{"formula": "Ba₈PdZn₂", "sg": "C2/m", "xc": "r2SCAN+rVV10", "ρλ product along the least favorable axis [×10⁻¹⁶ Ω m²]": 79.0, "transport spin polarization [%]": 6}
{"formula": "La2NiPd3Al4", "sg": "P-4m2", "xc": "r2SCAN", "ρλ product along the least favorable axis [×10⁻¹⁶ Ω m²]": 33.3}
{"formula": "Nb₃Mo₂Ru", "sg": "P4/mmm", "xc": "r2SCAN", "ρλ product along the least favorable axis [×10⁻¹⁶ Ω m²]": 11.4}
{"formula": "Y3RuRh2", "sg": "P4/mmm", "xc": "r2SCAN", "ρλ product along the least favorable axis [×10⁻¹⁶ Ω m²]": 14.8}